Computed values

PBEsol gives ZrWSi (space group Pnma, orthorhombic) an elastic Debye temperature θD of 433.6 K.

HSE06 gives Ta₂VCrCo₂ (space group C2/m, monoclinic) an elastic Debye temperature θD of 420.3 K.